At the one-shot HSE06 on r2SCAN+rVV10 orbitals and geometries level, a free-standing (010) film of 6 cation layers cut from monoclinic (P21/c) Hf0.5Zr0.5O2 (Hf and Zr in alternate planes, with 1 × (3 O replaced by 2 N) on each face per 27 Å² cell) (remark: not checked against measurements; the k-mesh can miss a band edge) shows an electron affinity (EA) from the bulk conduction band minimum, higher-vacuum-level face of 3.48 eV and a bulk-referenced electron affinity (lower-vacuum-level side) of 1.40 eV.
According to r2SCAN+rVV10, a free-standing ZrO₂ slab (parent phase: monoclinic P21/c, orientation: (1̄11), cation layers: 5) (HCl uptake: 1 per 44 Å² per face) (remark: not checked against measurements; sensitive to the arrangement of H; the k-mesh can miss a band edge) has a χ (bulk CBM, two-surface average) of 3.21 eV.
At the r2SCAN+rVV10 level, a freestanding anatase (I41/amd) TiO₂ (100) slab with 8 cation layers (2×1 cell, with 2 × (O replaced by 2 F) on each face per 72 Å² cell) (remark: not checked against measurements; the k-mesh can miss a band edge) shows a χ (bulk CBM, two-surface average) of 6.13 eV.
At the r2SCAN+rVV10 level, a free-standing (100) slab of antipolar orthorhombic (Pbca) HfO₂ with 4 cation layers (Miller indices referred to a 10.0 × 5.2 × 5.0 Å cell, clean surface) (remark: not checked against measurements; it may have no barrier to the lower form; only metastable; the k-mesh can miss a band edge) shows a χ (bulk CBM, two-surface average) of 3.06 eV.